First-principles data

According to DFT-PBEsol, the (010) surface plane of In5N2AsSb2 (Cm) (slab thickness = 8.0 Å) has a VBM depth below vacuum of 4.88 eV.

At the DFT (r2SCAN) level, the (11-20) surface plane of BeZnTe2 (P3m1) (slab thickness = 4.1 Å) shows a VBM depth below vacuum of 6.04 eV.

According to HISS, the (11-20) surface plane of InGa4P5 (R3m) (slab thickness = 5.9 Å) has a VBM depth below vacuum of 6.08 eV.

According to hybrid DFT (HSE06), the (110) surface plane of KTaN2 (I-42d) (slab thickness = 8.2 Å) has a VBM depth below vacuum of 4.01 eV.